Computed values

CuBiRaS<sub>3</sub> (Cmcm, no. 63); r2SCAN; density ρ: 6.59 g/cc; cohesive energy (E<sub>coh</sub>): 3.80 eV/atom
Mn<sub>2</sub>NiLiF<sub>7</sub> (Imma, no. 74); r2SCAN+U; density ρ: 4.11 g/cc; energy relative to competing phases: 95 meV atom⁻¹
OsFeTiGe (F-43m, no. 216); r2SCAN; density ρ: 11.61 g/cc; energy relative to competing phases: 108 meV atom⁻¹; cohesive energy (E<sub>coh</sub>): 5.68 eV/atom
Pb<sub>2</sub>CdMg<sub>2</sub>Ba (Amm2, no. 38); r2SCAN; density ρ: 6.30 g/cc; energy relative to competing phases: 62 meV atom⁻¹; cohesive energy (E<sub>coh</sub>): 2.40 eV/atom; N(E<sub>F</sub>): 0.201 per eV per atom
Zr2TiS6 (P-31m); r2SCAN+D4; density ρ: 3.55 g/cc; energy relative to competing phases: 18 meV atom⁻¹
HgTi2N2Cl4 (P21/c); r2SCAN+rVV10; density ρ: 4.20 g/cc; cohesive energy (E<sub>coh</sub>): 4.34 eV/atom
ZnSrOSe (P6<sub>3</sub>mc, no. 186); r2SCAN; density ρ: 4.98 g/cc; energy relative to competing phases: 0 meV atom⁻¹; cohesive energy (E<sub>coh</sub>): 4.16 eV/atom
TaLaN<sub>2</sub>I<sub>2</sub> (P2/m, no. 10); r2SCAN+rVV10; density ρ: 7.19 g/cc; cohesive energy (E<sub>coh</sub>): 5.54 eV/atom; N(E<sub>F</sub>): 0.048 per eV per atom
PbGeTe<sub>2</sub> (R3m, no. 160); PBE; density ρ: 7.05 g/cc; energy relative to competing phases: 26 meV atom⁻¹; cohesive energy (E<sub>coh</sub>): 3.10 eV/atom
CuTe<sub>2</sub>F (P2<sub>1</sub>, no. 4); r2SCAN+rVV10; density ρ: 6.08 g/cc; energy relative to competing phases: 90 meV atom⁻¹; cohesive energy (E<sub>coh</sub>): 3.16 eV/atom
SnBrCl (Cm, no. 8); r2SCAN+rVV10; density ρ: 4.12 g/cc; cohesive energy (E<sub>coh</sub>): 3.01 eV/atom
Cu<sub>3</sub>KSi<sub>4</sub>O<sub>12</sub> (C2/m, no. 12); r2SCAN; density ρ: 3.74 g/cc; cohesive energy (E<sub>coh</sub>): 5.45 eV/atom; N(E<sub>F</sub>): 0.206 per eV per atom
RbB<sub>6</sub>H (Pm-3m, no. 221); r2SCAN; density ρ: 3.01 g/cc; energy relative to competing phases: 530 meV atom⁻¹; cohesive energy (E<sub>coh</sub>): 4.62 eV/atom
Ti<sub>3</sub>FeRbO<sub>8</sub> (Cm, no. 8); r2SCAN; density ρ: 3.75 g/cc; cohesive energy (E<sub>coh</sub>): 6.12 eV/atom
Zr<sub>2</sub>N<sub>2</sub>Te (P6<sub>3</sub>/mmc, no. 194); r2SCAN+rVV10; density ρ: 6.76 g/cc; energy relative to competing phases: -70 meV atom⁻¹; cohesive energy (E<sub>coh</sub>): 6.52 eV/atom; N(E<sub>F</sub>): 0.09 per eV per atom
PtMoSi (P-62m, no. 189); PBE; density ρ: 11.96 g/cc; energy relative to competing phases: 81 meV atom⁻¹; cohesive energy (E<sub>coh</sub>): 5.93 eV/atom; N(E<sub>F</sub>): 0.77 per eV per atom
chalcopyrite magnesium germanium phosphide; r2SCAN; density ρ: 2.99 g/cc; energy relative to competing phases: 4 meV atom⁻¹; cohesive energy (E<sub>coh</sub>): 3.49 eV/atom [measured: MgGeP2 (sphalerite, F-43m): density = 2.92 g/cm³ (298 K, X-ray)]
Fe3Si (Fm-3m); r2SCAN; density ρ: 7.31 g/cc; cohesive energy (E<sub>coh</sub>): 4.87 eV/atom; N(E<sub>F</sub>): 0.69 per eV per atom [measured: density = 7.191 g/cm³ (single crystal, 293 K)]
ZnNiCr4S8 (F-43m); r2SCAN; density ρ: 3.99 g/cc; energy relative to competing phases: -3 meV atom⁻¹; cohesive energy (E<sub>coh</sub>): 4.11 eV/atom
Ga<sub>4</sub>Na (I4/mmm, no. 139); r2SCAN; density ρ: 5.12 g/cc; energy relative to competing phases: -33 meV atom⁻¹; cohesive energy (E<sub>coh</sub>): 2.67 eV/atom; N(E<sub>F</sub>): 0.18 per eV per atom
V<sub>2</sub>NaF<sub>5</sub> (I4mm, no. 107); r2SCAN+U; density ρ: 3.17 g/cc
Ni5Sb (C2/m); r2SCAN; density ρ: 9.69 g/cc; energy relative to competing phases: 52 meV atom⁻¹; cohesive energy (E<sub>coh</sub>): 4.33 eV/atom; N(E<sub>F</sub>): 0.82 per eV per atom
Fe<sub>4</sub>CuS<sub>4</sub> (Pmmn, no. 59); r2SCAN+rVV10; density ρ: 4.52 g/cc; cohesive energy (E<sub>coh</sub>): 4.41 eV/atom; N(E<sub>F</sub>): 0.00 per eV per atom
Lu<sub>4</sub>SrO<sub>7</sub> (Cm, no. 8); r2SCAN; density ρ: 9.22 g/cc; energy relative to competing phases: 79 meV atom⁻¹; cohesive energy (E<sub>coh</sub>): 6.90 eV/atom
RbPbF3 (Pnma); r2SCAN; density ρ: 5.96 g/cc; energy relative to competing phases: 9 meV atom⁻¹; cohesive energy (E<sub>coh</sub>): 3.93 eV/atom
TlRbO<sub>2</sub> (R-3m, no. 166); r2SCAN; density ρ: 7.93 g/cc; energy relative to competing phases: -64 meV atom⁻¹; cohesive energy (E<sub>coh</sub>): 3.23 eV/atom
Ca3As2 (P-3m1); r2SCAN+rVV10; density ρ: 3.21 g/cc; energy relative to competing phases: 22 meV atom⁻¹; cohesive energy (E<sub>coh</sub>): 3.91 eV/atom [measured: Ca3As2 (phase not stated): density = 3.031 g/cm³ (298 K)]
GeOsS (Pmn21); r2SCAN; density ρ: 10.16 g/cc; energy relative to competing phases: -34 meV atom⁻¹; cohesive energy (E<sub>coh</sub>): 5.30 eV/atom
Ag<sub>4</sub>RbAs<sub>2</sub> (P6<sub>3</sub>/mmc, no. 194); r2SCAN+rVV10; density ρ: 6.95 g/cc; energy relative to competing phases: 81 meV atom⁻¹; cohesive energy (E<sub>coh</sub>): 2.93 eV/atom; N(E<sub>F</sub>): 0.26 per eV per atom
hexagonal potassium lithium sulfate; PBE; density ρ: 2.27 g/cc; energy relative to competing phases: -11 meV atom⁻¹; cohesive energy (E<sub>coh</sub>): 4.47 eV/atom [measured: density = 2.393 g/cm³]
Rh<sub>3</sub>Ca<sub>2</sub>O<sub>8</sub> (R-3m, no. 166); r2SCAN; density ρ: 5.19 g/cc; energy relative to competing phases: 34 meV atom⁻¹; cohesive energy (E<sub>coh</sub>): 4.99 eV/atom; N(E<sub>F</sub>): 0.26 per eV per atom
Ac<sub>3</sub>CmBi<sub>4</sub> (I4/mmm, no. 139); r2SCAN; density ρ: 9.30 g/cc; energy relative to competing phases: 31 meV atom⁻¹; cohesive energy (E<sub>coh</sub>): 4.12 eV/atom; N(E<sub>F</sub>): 0.02 per eV per atom